Computed values

crystal; case; functional; remark; core-level O 1s binding energy (from the vacuum level of the adsorbate-free surface, calibrated to one measured line) [eV]; core-level O 1s binding-energy shift (relative to the substrate's own line) [eV]
OH-terminated amorphous InGaZnO₄ (6.9 OH nm⁻²); "O atom (bonded to H and C, and to Ga of the surface; donating an H bond to O) of intact adsorbed EtOH, θ = 0.86 nm⁻²"; HSE06 ΔSCF on r2SCAN+rVV10 geometries; "its lab check passed, but had no case like this; one small patch, and a learned potential made the glass; the surface is metastable, as it has a lower form"; 537.54; 3.00